First-principles data

[DFT (r2SCAN)] Zr4MoC5 (R-3m), interstitial F (remark: with one C atom pushed out of its site, with the framework broken): binding energy of one added F atom = 3.11 eV
[hybrid DFT (HSE06)] Ca7O24PbTi8 (I-4m2, #119): computed band gap with spin-orbit coupling = 3.44 eV, density = 4.63 g/cm³, energy above competing phases = 24 meV/atom
[DFT (r2SCAN)] Cu15Ni2Y2 (R-3m, #166): magnetic moment = 0.00 μB per atom
[DFT (r2SCAN)] Sr3MnRuO7 (I4mm) (remark: with most of the surface rearranged): elongation of the equilibrium shape = 1, flatness of the equilibrium shape = 1.52, share of the equilibrium shape on its main form of face = 43 %, mean surface energy of the equilibrium shape = 0.991 J/m², formation energy of a 5 nm particle = -2.357 eV per atom, sphericity of the equilibrium shape = 0.87
[hybrid DFT (HSE06)] AgF5InLi (C2/c, #15): computed least direct gap = 4.03 eV, computed band gap with spin-orbit coupling = 3.94 eV
[DFT (r2SCAN)] Au2ReSc8 (C2/m, #12): density = 6.67 g/cm³, energy above competing phases = 7 meV/atom, cohesive energy = 4.65 eV/atom, states at Fermi level = 0.86 per eV per atom
[r²SCAN+U+rVV10] CoTi2O5 (Cmcm): largest atomic moment = 2.54 μB, magnetisation = 0.00 T, lead of parallel spins over the best other order = -13 meV per magnetic atom
[DFT (r2SCAN)] AgBO4Zn2 (P21/c, #14): density = 4.72 g/cm³, energy above competing phases = 78 meV/atom, cohesive energy = 4.52 eV/atom